At the SCAN+rVV10 level, the rhombohedral Cd5SSeTe3 (11-20) surface [R3m, no. 160] (8.9 Å film) (remark: doubtful: it includes the strain energy of another functional's geometry) shows a surface energy γ of 0.33 J m⁻².
According to DFT-HSE06, the orthorhombic TiRu3Al2 (010) surface [Cmmm, no. 65] (12.7 Å film) (remark: doubtful: it includes the strain energy of another functional's geometry) has a surface energy γ of 2.32 J m⁻².
At the DFT (LDA) level, the (001) surface of AlSn4 [Ccce] (13.2 Å film) (remark: doubtful: it includes the strain energy of another functional's geometry) shows a surface energy γ of 0.61 J m⁻².
At the DFT-r2SCAN level, the orthorhombic Ag2HgGeSe2Te2 (110) surface [Fmm2, no. 42] (6.1 Å film) (remark: doubtful: the cells may differ in a second way, such as a distortion that only some of them made, so their differences needn't come from the stated change) shows a surface energy γ of 0.34 J m⁻².
According to r2SCAN+rVV10, the (11-20) surface of CaMg2AsSb [P3m1] (11.2 Å film) (remark: doubtful: it includes the strain energy of another functional's geometry) has a surface energy γ of 0.88 J m⁻².
According to PET-OMat-S (machine-learned potential), the hexagonal Mg3Y3Zn2Al (10-10) surface [P-62m, no. 189] (6.6 Å film) has a surface energy γ of 1.08 J m⁻².
At the BLYP level, the tetragonal W3Si4 (100) surface [I4/mmm, no. 139] (7.9 Å film) (remark: doubtful: it includes the strain energy of another functional's geometry) shows a surface energy γ of 2.11 J m⁻².
At the DFT-PBEsol level, the trigonal MgBeZnTe3 (11-20) surface [P3m1, no. 156] (10.6 Å film) shows a surface energy γ of 0.31 J m⁻².
At the DFT-HSE06 level, the rhombohedral AcGaF6 (11-20) surface [R-3m, no. 166] (7.1 Å film) shows a surface energy γ of 0.26 J m⁻².
According to PET-MAD-S 1.6 (machine-learned potential), the monoclinic BaIn4Sb2 (010) surface [C2/m, no. 12] (12.7 Å film) has a surface energy γ of 0.36 J m⁻².
According to HISS+SOC, the (001) surface of tetragonal SnS (tin monosulfide) [P4/nmm, no. 129] (23.0 Å film) (remark: doubtful: it includes the strain energy of another functional's geometry) has a surface energy γ of -0.24 J m⁻².
At the BEEF-vdW level, the (110) surface of Ta2Nb2CrN5 [I4mm] (8.6 Å film) (remark: not the ground state; doubtful: it includes the strain energy of another functional's geometry) shows a surface energy γ of 1.21 J m⁻².
At the DFT-r2SCAN level, the trigonal AuInSb (11-20) surface [P3m1, no. 156] (10.1 Å film) shows a surface energy γ of 0.60 J m⁻².
At the PET-MAD-S 1.6 (machine-learned potential) level, the tetragonal LaHfRh2 (110) surface [P4/mmm, no. 123] (6.9 Å film) shows a surface energy γ of 1.34 J m⁻².
According to DFT (LDA), the tetragonal WZnAl2 (100) surface [I-4m2, no. 119] (7.4 Å film) (remark: doubtful: it includes the strain energy of another functional's geometry) has a surface energy γ of 2.48 J m⁻².
At the DFT-r2SCAN level, the tetragonal Co2NiAg (100) surface [I4/mmm, no. 139] (3.6 Å film) shows a surface energy γ of 1.51 J m⁻².
At the r2SCAN+D4 level, the orthorhombic LaSO (110) surface [Cmce, no. 64] (10.7 Å film) (remark: doubtful: it includes the strain energy of another functional's geometry) shows a surface energy γ of 1.09 J m⁻².
According to DFT-r2SCAN, the tetragonal Y2ScZn (110) surface [P4mm, no. 99] (12.1 Å film) has a surface energy γ of 1.09 J m⁻².
According to r2SCAN+rVV10, the (11-20) surface of rhombohedral PbSnO3 (lead metastannate) [R-3, no. 148] (8.2 Å film) has a surface energy γ of 0.93 J m⁻².
According to PET-OMat-S (machine-learned potential), the tetragonal PtGaSi (101) surface [P4/nmm, no. 129] (10.1 Å film) has a surface energy γ of 0.72 J m⁻².
According to DFT-r2SCAN, the rhombohedral ordered PbS0.2Te0.8 (11-20) surface [R-3m, no. 166] (9.0 Å film) has a surface energy γ of 0.26 J m⁻².
At the DFT (LDA) level, the hexagonal UAuSn (11-20) surface [P63/mmc, no. 194] (5.0 Å film) (remark: doubtful: it includes the strain energy of another functional's geometry) shows a surface energy γ of 1.18 J m⁻².
According to DFT-HSE06, the hexagonal Sc2Fe3Si (10-10) surface [P63/mmc, no. 194] (4.2 Å film) (remark: doubtful: it includes the strain energy of another functional's geometry) has a surface energy γ of 1.66 J m⁻².
At the mBEEF level, the (11-20) surface of CaPtP [P63/mmc] (8.0 Å film) (remark: doubtful: it includes the strain energy of another functional's geometry) shows a surface energy γ of 1.19 J m⁻².
According to DFT-r2SCAN, the rhombohedral Sc4IrCu2Al (10-10) surface [R-3m, no. 166] (5.3 Å film) has a surface energy γ of 1.64 J m⁻².
At the PET-MAD-S 1.6 (machine-learned potential) level, the (10-10) surface of Sc4Au3Ge [R-3m] (6.8 Å film) shows a surface energy γ of 1.31 J m⁻².
At the LDA+U level, the rhombohedral FeCuO3 (0001) surface [R-3, no. 148] (18.2 Å film) (remark: not the ground state; doubtful: it includes the strain energy of another functional's geometry) shows a surface energy γ of 1.15 J m⁻².
At the DFT-HSE06 level, the tetragonal Mg4FeRh5 (101) surface [P4/mmm, no. 123] (12.0 Å film) (remark: doubtful: it includes the strain energy of another functional's geometry) shows a surface energy γ of 1.98 J m⁻².
According to mBEEF, the monoclinic HfH2Se2 (010) surface [C2/m, no. 12] (11.4 Å film) (remark: doubtful: it includes the strain energy of another functional's geometry) has a surface energy γ of 0.38 J m⁻².
According to EAM (force field), the hexagonal Pt2AuCu (11-20) surface [P63/mmc, no. 194] (4.1 Å film) has a surface energy γ of 2.12 J m⁻².
At the HSE12 level, the (10-10) surface of MgRuAs [P-62m] (17.3 Å film) (remark: doubtful: it includes the strain energy of another functional's geometry) shows a surface energy γ of 1.58 J m⁻².
At the PET-OMAD-S (machine-learned potential) level, the monoclinic Mo3IrPt2 (100) surface [P2/m, no. 10] (9.7 Å film) shows a surface energy γ of 2.41 J m⁻².